Relaxed structures from a DFT study of Ti on Ge's site at the Lomer edge dislocation in Ge (Fd-3m)

They can include metastable forms and reference structures, such as a clean host or a free molecule. Learned potentials proposed many of the starting structures, and made any amorphous part.

The defect in the dipole's cell (Ge559Ti), relaxed in r2SCAN:
560
Lattice="19.962 -20.1924 -2.0262 19.9653 20.1924 1.9898 0 0 16.0607" pbc="T T T"
Ge 20.035 -18.033 -0.02
Ge 22.142 -16.589 -0.022
Ge 18.152 -16.55 -0.02
Ge 20.484 -12.267 -0.02
Ge 24.496 -12.268 -0.025
Ge 16.582 -12.206 -0.016
Ge 12.647 -12.091 -0.015
Ge 14.653 -10.766 -0.016
Ge 18.557 -10.785 -0.018
Ge 22.495 -10.816 -0.024
Ge 26.566 -10.845 -0.027
Ge 8.65 -6.767 -0.009
Ge 12.645 -6.769 -0.013
Ge 16.526 -6.601 -0.015
Ge 20.412 -6.467 -0.021
Ge 24.44 -6.437 -0.025
Ge 28.563 -6.31 -0.028
Ge 32.667 -6.315 -0.031
Ge 10.648 -5.47 -0.011
Ge 6.787 -5.259 -0.009
Ge 14.511 -5.262 -0.013
Ge 18.364 -5.048 -0.018
Ge 22.358 -5.005 -0.022
Ge 34.82 -4.957 -0.033
Ge 26.417 -4.944 -0.026
Ge 30.622 -4.788 -0.03
Ge 9.409 -1.303 -0.011
Ge 11.904 -1.306 -0.011
Ge 5.637 -0.817 -0.005
Ge 15.685 -0.812 -0.016
Ge 1.603 -0.742 -0.004
Ge 19.775 -0.701 -0.019
Ge 27.826 -0.73 -0.025
Ge 37.49 -0.692 -0.037
Ge 33.385 -0.574 -0.034
Ge 24.123 -0.35 -0.024
Ge 22.227 -3.519 1.95
Ge 24.161 -2.005 1.912
Ge 28.785 2.535 1.949
Ge 19.678 -19.441 1.988
Ge 22.327 -15.154 1.985
Ge 18.345 -15.131 1.988
Ge 20.385 -13.696 1.986
Ge 24.418 -13.735 1.982
Ge 16.508 -13.58 1.99
Ge 10.641 -9.428 1.994
Ge 14.66 -9.423 1.991
Ge 18.564 -9.387 1.989
Ge 22.501 -9.361 1.982
Ge 26.57 -9.341 1.981
Ge 30.609 -9.337 1.979
Ge 8.632 -8.099 1.997
Ge 12.654 -8.102 1.994
Ge 16.586 -7.976 1.99
Ge 20.495 -7.903 1.983
Ge 24.503 -7.911 1.979
Ge 28.586 -7.829 1.979
Ge 10.653 -4.169 1.996
Ge 6.877 -3.897 1.998
Ge 14.432 -3.9 1.994
Ge 18.198 -3.623 1.983
Ge 26.298 -3.492 1.993
Ge 34.956 -3.496 1.976
Ge 30.644 -3.276 1.998
Ge 8.881 -2.593 1.995
Ge 12.427 -2.596 1.997
Ge 5.196 -2.215 2.002
Ge 16.113 -2.215 1.991
Ge 20.08 -2.133 1.978
Ge 37.149 -2.11 1.971
Ge 28.317 -2.032 1.998
Ge 32.983 -1.981 1.981
Ge 8.271 1.975 2
Ge 13.017 1.973 1.992
Ge 4.098 2.116 2.004
Ge 17.183 2.117 1.988
Ge 21.185 2.169 1.973
Ge 24.944 2.193 2.015
Ge 36.04 2.22 1.971
Ge 32.349 2.599 1.98
Ge 10.642 3.241 1.996
Ge 6.298 3.499 2
Ge 14.984 3.499 1.993
Ge 19.086 3.615 1.991
Ge 23.001 3.723 2.031
Ge 26.749 3.832 1.95
Ge 34.359 3.905 1.974
Ge 30.549 4.145 1.959
Ge 8.617 7.829 1.998
Ge 12.669 7.828 1.996
Ge 16.75 7.926 1.993
Ge 20.755 7.939 1.989
Ge 24.663 7.988 1.982
Ge 28.585 8.1 1.977
Ge 10.644 9.335 1.997
Ge 14.681 9.346 1.994
Ge 18.746 9.383 1.991
Ge 22.691 9.408 1.985
Ge 26.587 9.432 1.982
Ge 30.6 9.425 1.978
Ge 24.74 13.591 1.982
Ge 16.831 13.744 1.992
Ge 20.863 13.707 1.988
Ge 22.902 15.141 1.985
Ge 18.921 15.163 1.989
Ge 20.042 -18.033 3.996
Ge 22.147 -16.588 3.993
Ge 18.163 -16.548 3.996
Ge 20.484 -12.267 3.994
Ge 24.495 -12.268 3.99
Ge 16.582 -12.207 3.998
Ge 12.645 -12.098 3.995
Ge 14.65 -10.77 3.996
Ge 18.556 -10.786 3.995
Ge 22.494 -10.815 3.99
Ge 26.566 -10.846 3.987
Ge 8.651 -6.769 4.005
Ge 12.643 -6.774 4.003
Ge 16.526 -6.602 3.997
Ge 20.418 -6.457 3.978
Ge 24.43 -6.445 3.988
Ge 28.564 -6.316 3.991
Ge 32.672 -6.322 3.992
Ge 10.648 -5.471 4.003
Ge 6.788 -5.259 4.005
Ge 14.509 -5.264 4.002
Ge 18.363 -5.045 3.991
Ge 22.364 -4.985 3.963
Ge 26.409 -4.964 3.989
Ge 34.82 -4.957 3.983
Ge 30.626 -4.801 3.997
Ge 9.403 -1.306 4.004
Ge 11.896 -1.308 4.004
Ge 5.636 -0.817 4.01
Ge 15.659 -0.818 3.998
Ge 1.602 -0.742 4.012
Ge 19.696 -0.737 3.992
Ge 23.731 -0.699 3.983
Ge 37.488 -0.69 3.978
Ge 27.832 -0.579 3.976
Ge 33.382 -0.556 3.983
Ge 7.865 0.558 4.008
Ge 13.429 0.558 4
Ge 3.758 0.698 4.011
Ge 17.534 0.7 3.995
Ge 21.577 0.762 3.984
Ge 25.593 0.831 4.011
Ge 35.608 0.823 3.981
Ge 29.345 1.298 3.988
Ge 31.838 1.306 3.987
Ge 10.642 4.777 4.004
Ge 6.431 4.961 4.008
Ge 14.852 4.96 4.002
Ge 18.91 5.045 4
Ge 22.861 5.112 4.031
Ge 26.721 5.229 3.972
Ge 34.46 5.266 3.982
Ge 30.586 5.452 3.972
Ge 8.589 6.309 4.005
Ge 12.693 6.309 4.003
Ge 16.82 6.46 4.001
Ge 20.829 6.529 4.009
Ge 24.731 6.613 3.987
Ge 28.587 6.748 3.971
Ge 32.585 6.759 3.975
Ge 14.686 10.849 4.003
Ge 18.753 10.833 4
Ge 22.696 10.803 3.992
Ge 26.593 10.772 3.989
Ge 24.669 12.22 3.99
Ge 16.751 12.279 4
Ge 20.765 12.28 3.995
Ge 12.674 12.361 4.004
Ge 19.105 16.597 3.997
Ge 23.087 16.558 3.994
Ge 21.208 18.042 3.994
Ge 19.68 -19.441 6.003
Ge 22.328 -15.153 6.001
Ge 18.349 -15.129 6.004
Ge 20.388 -13.694 6.002
Ge 24.419 -13.735 5.998
Ge 16.513 -13.576 6.009
Ge 10.634 -9.443 6.011
Ge 14.656 -9.429 6.006
Ge 18.565 -9.383 5.999
Ge 22.496 -9.363 5.998
Ge 26.567 -9.342 5.996
Ge 30.609 -9.339 5.995
Ge 8.634 -8.1 6.013
Ge 12.648 -8.111 6.009
Ge 16.582 -7.977 6.004
Ge 20.496 -7.896 5.99
Ge 24.497 -7.915 5.995
Ge 28.584 -7.832 5.996
Ge 10.647 -4.17 6.011
Ge 6.873 -3.898 6.013
Ge 14.422 -3.902 6.009
Ge 18.176 -3.634 6.002
Ge 22.159 -3.591 5.997
Ge 26.269 -3.502 5.995
Ge 34.95 -3.493 5.99
Ge 30.611 -3.248 5.993
Ge 8.876 -2.593 6.011
Ge 12.42 -2.597 6.011
Ge 5.194 -2.214 6.017
Ge 16.1 -2.216 6.006
Ge 20.053 -2.146 6.001
Ge 24.076 -2.107 5.999
Ge 37.146 -2.108 5.986
Ge 28.236 -1.979 5.995
Ge 32.975 -1.973 5.99
Ge 8.273 1.975 6.015
Ge 13.017 1.973 6.008
Ge 4.101 2.116 6.019
Ge 17.186 2.116 6.004
Ge 21.203 2.158 5.998
Ge 25.149 2.227 6.014
Ge 36.055 2.222 5.988
Ge 28.827 2.595 5.994
Ge 32.373 2.598 5.991
Ge 10.643 3.241 6.012
Ge 6.299 3.499 6.015
Ge 14.987 3.498 6.009
Ge 19.099 3.607 6.005
Ge 23.071 3.653 6.006
Ge 26.827 3.904 6.003
Ge 34.376 3.905 5.991
Ge 30.597 4.169 5.993
Ge 8.617 7.828 6.013
Ge 12.67 7.827 6.011
Ge 16.751 7.926 6.009
Ge 20.753 7.945 6.013
Ge 24.671 7.986 5.996
Ge 28.582 8.089 5.983
Ge 10.644 9.334 6.012
Ge 14.682 9.346 6.01
Ge 18.744 9.387 6.011
Ge 22.695 9.405 5.997
Ge 26.592 9.432 5.996
Ge 30.597 9.417 5.985
Ge 24.741 13.59 5.998
Ge 16.831 13.746 6.007
Ge 20.864 13.707 6.004
Ge 22.903 15.14 6.001
Ge 18.922 15.163 6.004
Ge 20.042 -18.033 8.011
Ge 22.147 -16.588 8.008
Ge 18.163 -16.547 8.011
Ge 20.483 -12.266 8.011
Ge 24.494 -12.267 8.005
Ge 16.586 -12.2 8.015
Ge 12.647 -12.096 8.024
Ge 14.652 -10.766 8.019
Ge 18.562 -10.775 8.014
Ge 22.493 -10.815 8.007
Ge 26.564 -10.846 8.004
Ge 8.649 -6.769 8.021
Ge 12.639 -6.775 8.015
Ge 16.518 -6.606 8.014
Ge 20.396 -6.483 8.009
Ge 24.425 -6.452 8.005
Ge 28.557 -6.312 8.002
Ge 32.661 -6.312 7.999
Ge 10.645 -5.471 8.019
Ge 6.786 -5.26 8.021
Ge 14.504 -5.266 8.016
Ge 18.355 -5.052 8.011
Ge 22.337 -5.026 8.008
Ge 26.398 -4.96 8.004
Ge 34.815 -4.954 7.998
Ge 30.608 -4.782 8
Ge 9.401 -1.306 8.02
Ge 11.894 -1.308 8.019
Ge 5.636 -0.817 8.025
Ge 15.656 -0.819 8.014
Ge 1.603 -0.742 8.027
Ge 19.689 -0.743 8.012
Ge 23.727 -0.694 8.008
Ge 37.49 -0.69 7.993
Ge 27.828 -0.563 8.005
Ge 33.385 -0.555 7.997
Ge 7.865 0.558 8.023
Ge 13.427 0.558 8.016
Ge 3.759 0.698 8.027
Ge 17.531 0.699 8.012
Ge 21.571 0.754 8.009
Ge 25.6 0.818 8.008
Ge 35.612 0.824 7.995
Ge 29.358 1.305 8.001
Ge 31.85 1.31 8
Ge 10.643 4.777 8.019
Ge 6.431 4.961 8.023
Ge 14.855 4.96 8.016
Ge 18.917 5.04 8.012
Ge 22.892 5.07 8.009
Ge 26.742 5.278 8.004
Ge 34.467 5.268 7.999
Ge 30.603 5.473 8.001
Ge 8.59 6.309 8.021
Ge 12.695 6.307 8.018
Ge 16.826 6.457 8.015
Ge 20.852 6.505 8.011
Ge 24.73 6.618 8.005
Ge 28.609 6.776 8.004
Ge 32.6 6.772 7.999
Ge 14.687 10.846 8.02
Ge 18.749 10.84 8.014
Ge 22.701 10.799 8.007
Ge 26.597 10.771 8.005
Ge 24.671 12.219 8.005
Ge 16.749 12.283 8.015
Ge 20.769 12.278 8.01
Ge 12.675 12.357 8.022
Ge 19.101 16.598 8.012
Ge 23.085 16.558 8.009
Ge 21.206 18.042 8.009
Ge 19.678 -19.442 10.018
Ge 22.326 -15.154 10.016
Ge 18.345 -15.13 10.02
Ge 20.385 -13.695 10.018
Ge 24.418 -13.735 10.013
Ge 16.511 -13.576 10.022
Ge 10.641 -9.428 10.029
Ge 14.66 -9.422 10.026
Ge 18.567 -9.381 10.027
Ge 22.497 -9.363 10.016
Ge 26.567 -9.342 10.012
Ge 30.609 -9.34 10.006
Ge 8.632 -8.099 10.03
Ge 12.654 -8.102 10.027
Ge 16.587 -7.973 10.026
Ge 20.498 -7.895 10.03
Ge 24.498 -7.915 10.016
Ge 28.584 -7.832 10.008
Ge 10.647 -4.17 10.027
Ge 6.873 -3.898 10.028
Ge 14.422 -3.903 10.024
Ge 18.176 -3.634 10.02
Ge 22.159 -3.592 10.019
Ge 26.269 -3.503 10.012
Ge 34.949 -3.492 10.005
Ge 30.611 -3.249 10.009
Ge 8.876 -2.594 10.027
Ge 12.42 -2.597 10.026
Ge 5.194 -2.215 10.032
Ge 16.099 -2.217 10.021
Ge 20.052 -2.147 10.022
Ge 24.076 -2.108 10.016
Ge 37.146 -2.109 10
Ge 28.236 -1.979 10.014
Ge 32.975 -1.972 10.004
Ge 8.273 1.975 10.03
Ge 13.017 1.973 10.024
Ge 4.101 2.116 10.034
Ge 17.186 2.115 10.021
Ge 21.203 2.158 10.02
Ge 25.149 2.226 10.002
Ge 36.055 2.222 10.003
Ge 28.827 2.594 10.008
Ge 32.373 2.598 10.009
Ge 10.643 3.241 10.027
Ge 6.299 3.499 10.03
Ge 14.987 3.498 10.024
Ge 19.099 3.607 10.02
Ge 23.071 3.653 10.013
Ge 26.827 3.903 10.005
Ge 34.375 3.905 10.007
Ge 30.597 4.169 10.009
Ge 8.616 7.828 10.029
Ge 12.67 7.825 10.025
Ge 16.753 7.923 10.021
Ge 20.753 7.945 10.007
Ge 24.672 7.986 10.015
Ge 28.583 8.089 10.023
Ge 10.644 9.331 10.027
Ge 14.684 9.341 10.024
Ge 18.745 9.387 10.015
Ge 22.696 9.405 10.016
Ge 26.593 9.432 10.014
Ge 30.598 9.418 10.017
Ge 24.739 13.59 10.012
Ge 16.827 13.747 10.023
Ge 20.862 13.707 10.017
Ge 22.901 15.14 10.015
Ge 18.92 15.163 10.018
Ge 20.035 -18.033 12.026
Ge 22.142 -16.588 12.023
Ge 18.153 -16.549 12.026
Ge 20.484 -12.267 12.027
Ge 24.495 -12.268 12.021
Ge 16.582 -12.205 12.031
Ge 12.647 -12.091 12.034
Ge 14.653 -10.766 12.032
Ge 18.557 -10.784 12.031
Ge 22.494 -10.815 12.024
Ge 26.565 -10.846 12.02
Ge 8.65 -6.767 12.037
Ge 12.645 -6.769 12.034
Ge 16.527 -6.599 12.034
Ge 20.419 -6.456 12.041
Ge 24.431 -6.445 12.023
Ge 28.565 -6.316 12.013
Ge 32.672 -6.322 12.007
Ge 10.648 -5.47 12.035
Ge 6.787 -5.258 12.037
Ge 14.511 -5.261 12.034
Ge 18.365 -5.044 12.034
Ge 26.41 -4.964 12.019
Ge 34.82 -4.958 12.01
Ge 30.626 -4.801 12.004
Ge 9.403 -1.306 12.035
Ge 11.896 -1.308 12.034
Ge 5.636 -0.817 12.04
Ge 15.659 -0.819 12.03
Ge 1.602 -0.742 12.042
Ge 19.696 -0.738 12.031
Ge 23.732 -0.7 12.032
Ge 37.488 -0.69 12.008
Ge 27.832 -0.579 12.034
Ge 33.382 -0.556 12.011
Ge 7.865 0.558 12.038
Ge 13.429 0.558 12.032
Ge 3.758 0.698 12.041
Ge 17.534 0.699 12.029
Ge 21.577 0.761 12.034
Ge 25.594 0.83 12.005
Ge 35.609 0.823 12.008
Ge 29.347 1.297 12.014
Ge 31.839 1.306 12.014
Ge 10.642 4.777 12.035
Ge 6.43 4.961 12.038
Ge 14.852 4.96 12.031
Ge 18.91 5.044 12.025
Ge 22.861 5.111 11.988
Ge 26.723 5.228 12.036
Ge 34.463 5.269 12.014
Ge 30.587 5.452 12.029
Ge 8.589 6.309 12.036
Ge 12.694 6.308 12.033
Ge 16.821 6.459 12.029
Ge 20.83 6.528 12.012
Ge 24.732 6.612 12.024
Ge 28.588 6.748 12.036
Ge 32.586 6.76 12.023
Ge 14.688 10.846 12.028
Ge 18.753 10.832 12.027
Ge 22.696 10.803 12.022
Ge 26.593 10.772 12.021
Ge 24.669 12.22 12.021
Ge 16.751 12.278 12.028
Ge 20.765 12.28 12.024
Ge 12.675 12.357 12.028
Ge 19.102 16.597 12.027
Ge 23.085 16.558 12.024
Ge 21.206 18.042 12.024
Ge 22.365 -4.985 12.054
Ge 19.678 -19.442 14.034
Ge 22.326 -15.155 14.031
Ge 18.344 -15.132 14.035
Ge 20.385 -13.696 14.033
Ge 24.418 -13.736 14.028
Ge 16.509 -13.579 14.038
Ge 10.64 -9.428 14.042
Ge 14.659 -9.423 14.039
Ge 18.564 -9.386 14.037
Ge 22.501 -9.361 14.032
Ge 26.57 -9.341 14.026
Ge 30.609 -9.338 14.023
Ge 8.631 -8.098 14.044
Ge 12.654 -8.102 14.04
Ge 16.586 -7.975 14.039
Ge 20.495 -7.903 14.037
Ge 24.503 -7.911 14.031
Ge 28.586 -7.829 14.025
Ge 10.653 -4.168 14.042
Ge 6.877 -3.896 14.045
Ge 14.433 -3.897 14.041
Ge 18.199 -3.622 14.04
Ge 26.299 -3.492 14.014
Ge 34.957 -3.498 14.018
Ge 30.645 -3.276 14.003
Ge 8.88 -2.592 14.044
Ge 12.427 -2.596 14.042
Ge 5.196 -2.214 14.047
Ge 16.114 -2.213 14.038
Ge 20.081 -2.133 14.045
Ge 37.149 -2.11 14.015
Ge 28.317 -2.03 14.012
Ge 32.984 -1.982 14.013
Ge 8.271 1.975 14.046
Ge 13.017 1.972 14.04
Ge 4.098 2.116 14.049
Ge 17.182 2.116 14.037
Ge 21.184 2.168 14.046
Ge 24.946 2.191 14.004
Ge 36.041 2.22 14.019
Ge 32.352 2.6 14.019
Ge 10.642 3.241 14.043
Ge 6.297 3.499 14.045
Ge 14.984 3.498 14.04
Ge 19.087 3.614 14.034
Ge 23.001 3.721 13.988
Ge 34.361 3.907 14.022
Ge 30.551 4.146 14.042
Ge 8.617 7.828 14.043
Ge 12.669 7.827 14.04
Ge 16.75 7.926 14.036
Ge 20.755 7.938 14.03
Ge 24.663 7.988 14.029
Ge 28.584 8.1 14.029
Ge 10.644 9.334 14.042
Ge 14.681 9.346 14.038
Ge 18.746 9.383 14.035
Ge 22.691 9.408 14.029
Ge 26.587 9.432 14.028
Ge 30.599 9.425 14.025
Ge 24.74 13.591 14.028
Ge 16.832 13.743 14.036
Ge 20.863 13.707 14.033
Ge 22.901 15.141 14.031
Ge 18.921 15.163 14.034
Ge 22.227 -3.519 14.067
Ge 24.162 -2.007 14.103
Ge 28.787 2.536 14.053
Ge 26.749 3.83 14.058
Ge 13.442 0.559 16.047
Ge 17.57 0.704 16.044
Ge 21.698 0.777 16.04
Ge 35.607 0.819 16.025
Ge 29.357 1.169 16.032
Ti 26.15 1.326 16.041
Ge 31.872 1.307 16.029
Ge 10.642 4.777 16.05
Ge 14.851 4.961 16.047
Ge 18.908 5.046 16.042
Ge 22.871 5.083 16.039
Ge 26.722 5.253 16.034
Ge 34.46 5.268 16.029
Ge 30.588 5.47 16.031
Ge 12.693 6.309 16.048
Ge 16.819 6.462 16.045
Ge 20.839 6.515 16.041
Ge 24.72 6.616 16.035
Ge 28.589 6.765 16.034
Ge 32.59 6.767 16.03
Ge 14.686 10.848 16.047
Ge 18.752 10.833 16.043
Ge 22.695 10.802 16.037
Ge 26.592 10.773 16.035
Ge 24.668 12.22 16.036
Ge 16.751 12.279 16.045
Ge 20.765 12.279 16.04
Ge 12.674 12.361 16.047
Ge 19.104 16.597 16.042
Ge 23.087 16.558 16.039
Ge 21.208 18.042 16.039
Ge 7.866 0.558 16.053
Ge 3.759 0.697 16.057
Ge 6.43 4.961 16.053
Ge 8.589 6.31 16.051
